Computed values

| compound | space group | functional | G [GPa] | Young's modulus E [GPa] |
|---|---|---|---|---|
| Li$_2$CdSnS$_4$ | Pmn2$_1$ | r²SCAN+rVV10 | 16 | 42 |